Simulation summary

| Formula | System | Theory | Remark | Result |
|---|---|---|---|---|
| aminated monoclinic HfO2(001) surface with 3.8 NH2 and 3.8 OH groups per nm² (all in bridging sites) | reaction O-H* + SiMe3(NMe2) → O-SiMe3* + HNMe2 (SiMe3(NMe2) = (dimethylamino)trimethylsilane), supercell area of 1.06 nm² | HSE06-D3(BJ)//r2SCAN+rVV10 | r2SCAN+rVV10 missed its lab check on barriers; an approximate top, which may be no true saddle; the slab has a lower form | transition-state energy referenced to the reactants at infinite separation 1.19 eV |
| OH-terminated amorphous Al2O3 (7.2 OH nm⁻²) | reaction O-H* + SiHCl3 → O-SiCl3* + H2, supercell area 1.11 nm², p_gas = 10 Pa | transition-state theory on ωB97M-V//r2SCAN+rVV10 | r2SCAN+rVV10 missed its lab check on sticking probabilities; a higher saddle may lie on the way; includes a surface proton's move; one patch of a glass that a learned potential made; other bonds change too; the slab has a lower form | log10 of the forward rate constant from the adsorbed state (s⁻¹) at 250 °C 4.6 |